Compound; Space group; System; Method; Result
Sr2AsCl; R-3m; +3% biaxial strain in the (0001) plane, other dimensions held; r²SCAN; "lowest optical phonon at the zone centre (negative if imaginary) 62.65 cm⁻¹; mean electronic relative permittivity 4.874; long-wavelength refractive index (mean over directions) 2.208"
La2CuGeAl6; P4mm; -; PET-OMat-S (machine-learned potential); lowest optical phonon at the zone centre (negative if imaginary) 64.73 cm⁻¹
D022 Ni3V; I4/mmm; -; HSEsol; lowest optical phonon at the zone centre (negative if imaginary) 209.4 cm⁻¹
Au3Pt; Pm-3m; keeping the PtPd3 lattice; HSE12s; lowest optical phonon at the zone centre (negative if imaginary) 130.5 cm⁻¹
Hg5Se2Te3; R3m; under uniaxial strain of +1.5% in the [1-100] direction; PBEsol; lowest optical phonon at the zone centre (negative if imaginary) 15.88 cm⁻¹
NiCu2; P-3m1; +2.25% uniaxial strain along [11-20], other dimensions held; PBEsol; lowest optical phonon at the zone centre (negative if imaginary) 108.2 cm⁻¹
Sc2MgGeO6; P-3m1; +1.6% equibiaxial strain in (0001), other strain components zero; r²SCAN; lowest optical phonon at the zone centre (negative if imaginary) 55.94 cm⁻¹
In2Au; Fm-3m; under uniaxial strain of +1.6% in the [111] direction; AM05; lowest optical phonon at the zone centre (negative if imaginary) 116.4 cm⁻¹